Calculated properties

(100)-oriented monoclinic Ba2 Ga3 Pd2 surface (C2/m), half a layer of Ga termination above Pd by r2SCAN -> Ga surface-atom displacement along the outward normal, referenced to the slab center -0.60 angstrom
(001)-oriented 6-MnP<sub>4</sub> surface, P termination above P and Mn by r2SCAN -> P surface-atom displacement along the outward normal, referenced to the slab center -0.06 angstrom
(10-10)-oriented hexagonal Cd2 Tm1 surface (P6/mmm), Cd termination above Tm by r2SCAN -> Cd surface-atom displacement along the outward normal, referenced to the slab center 0.11 angstrom
(20-1)-oriented monoclinic Ge2 Ir1 Y2 surface (C2/m), Y termination above YGe by r2SCAN -> Y surface-atom displacement along the outward normal, referenced to the slab center -0.18 angstrom
(0001)-oriented hexagonal B1 Rh6 Sn4 surface (P6<sub>3</sub>/mmc), half a layer of Sn termination above 3 Rh by r2SCAN -> Sn surface-atom displacement along the outward normal, referenced to the slab center -0.06 angstrom
(010)-oriented perovskite LaScO<sub>3</sub> surface, half a layer of LaO termination above O by r2SCAN -> La surface-atom displacement along the outward normal, referenced to the slab center -0.24 angstrom, O surface-atom displacement along the outward normal, referenced to the slab center -0.03 angstrom
(110)-oriented Heusler Co<sub>2</sub>ZrSn surface (Fm-3m), Co<sub>2</sub>ZrSn termination above Co<sub>2</sub>ZrSn by r2SCAN -> Co surface-atom displacement along the outward normal, referenced to the slab center -0.09 angstrom, Zr surface-atom displacement along the outward normal, referenced to the slab center -0.01 angstrom, Sn surface-atom displacement along the outward normal, referenced to the slab center 0.11 angstrom
(103)-oriented tetragonal Rh2 Sc1 Si2 surface (I4/mmm), Rh termination above Si by r2SCAN -> Rh surface-atom displacement along the outward normal, referenced to the slab center -0.17 angstrom
(001)-oriented stannite Cu<sub>2</sub>MnSnSe<sub>4</sub> surface (I-42m), half a layer of Cu termination above 2 Se, pattern: 2 of 2 that end so by r2SCAN -> Cu surface-atom displacement along the outward normal, referenced to the slab center -1.25 angstrom
SrZrN2 (R-3m), (10-17) surface, ending in half a plane of Sr over N by r2SCAN -> Sr surface-atom displacement along the outward normal, referenced to the slab center 0.10 angstrom
Ni2TiIn (Fm-3m), (110) surface, ending in Ni2TiIn over Ni2TiIn by r2SCAN -> Ni surface-atom displacement along the outward normal, referenced to the slab center -0.18 angstrom, Ti surface-atom displacement along the outward normal, referenced to the slab center -0.08 angstrom, In surface-atom displacement along the outward normal, referenced to the slab center 0.24 angstrom
(10-10)-oriented hexagonal C3 Ca3 Ir1 N3 surface (P6<sub>3</sub>/m), N termination above Ca by r2SCAN -> N surface-atom displacement along the outward normal, referenced to the slab center 0.09 angstrom
(01-12)-oriented rhombohedral Ga1 O12 P3 Zr2 surface (R-3c), half a layer of GaO<sub>2</sub> termination above PO<sub>2</sub> by r2SCAN -> O surface-atom displacement along the outward normal, referenced to the slab center -0.02 angstrom, Ga surface-atom displacement along the outward normal, referenced to the slab center 0.55 angstrom
(001)-oriented orthorhombic Ba4 O1 P2 surface (Cmce), half a layer of Ba termination above Ba by r2SCAN+rVV10 -> Ba surface-atom displacement along the outward normal, referenced to the slab center -0.44 angstrom
(010)-oriented monoclinic Cu2 S3 Si1 Te1 Zn1 surface (Cm), S termination above Cu by r2SCAN -> S surface-atom displacement along the outward normal, referenced to the slab center 0.08 angstrom
(100)-oriented tetragonal Cu1 La1 Sb2 surface (P4/nmm), Cu1 La1 Sb2 termination above Cu1 La1 Sb2 by r2SCAN+rVV10 -> La surface-atom displacement along the outward normal, referenced to the slab center -0.15 angstrom, Cu surface-atom displacement along the outward normal, referenced to the slab center -0.49 angstrom
Sr10Al4Si6O (Immm), (001) surface, ending in 2 Sr over Sr by r2SCAN -> Sr surface-atom displacement along the outward normal, referenced to the slab center 0.01 angstrom
(110)-oriented orthorhombic Ga2 Mg5 surface (Ibam), Mg termination above Ga by r2SCAN -> Mg surface-atom displacement along the outward normal, referenced to the slab center -0.04 angstrom
(0001)-oriented rhombohedral O8 Pb1 Rb2 Se2 surface (R-3m), Rb termination above 3 O by r2SCAN -> Rb surface-atom displacement along the outward normal, referenced to the slab center -0.10 angstrom
(102)-oriented tetragonal Al1 F4 H4 N1 surface (P4<sub>2</sub>/mbc), half a layer of F termination above HF<sub>2</sub>, half a layer of F and 3 H by r2SCAN+rVV10 -> F surface-atom displacement along the outward normal, referenced to the slab center -0.61 angstrom
(0001)-oriented rhombohedral In4 Pd1 Rh3 surface (R-3m), half a layer of Pd termination above In by r2SCAN -> Pd surface-atom displacement along the outward normal, referenced to the slab center -0.35 angstrom
(0001)-oriented trigonal Ga2 Mn2 S5 surface (P-3m1), S termination above Ga by r2SCAN+rVV10 -> S surface-atom displacement along the outward normal, referenced to the slab center 0.01 angstrom
(010)-oriented monoclinic S5 Sc5 Si1 surface (C2/m), S5 Sc5 Si1 termination above S5 Sc5 Si1 by r2SCAN -> Sc surface-atom displacement along the outward normal, referenced to the slab center -0.14 angstrom, Si surface-atom displacement along the outward normal, referenced to the slab center 0.20 angstrom
BaCuSi4O10 (P4/ncc), (001) surface, ending in half a plane of Ba over CuO4 by r2SCAN -> Ba surface-atom displacement along the outward normal, referenced to the slab center -0.57 angstrom